niobium molybdenum boride NbMoB2 (Amm2) by r²SCAN -> magnetic moment per atom 0.0 μB per atom
Ta-Re compound Ta3Re (Fm-3m) by r²SCAN -> magnetic moment per atom 0.0 μB per atom